First-principles data

* β-gallium sesquioxide in C2/m, beryllium-titanium pair (Be(Ga)–Ti(Ga)), charge +1, spin 1/2, on the Ga site with 4 O at a mean 1.84 Å and the Ga site with 6 O at a mean 2.00 Å, about Cs symmetry, nucleus: Ti with 6 O at 1.87 to 2.10 Å, part of the defect, 3.51 Å from the atom with the most spin: r²SCAN on HSE06 geometries (remark: transition-metal guests' couplings missed their lab check; in a test radical the isotropic part was over 25% off the all-electron value) isotropic ⁴⁷Ti hyperfine coupling a -0.01 MHz, axial ⁴⁷Ti hyperfine coupling b (A∥ = a + 2b) -0.09 MHz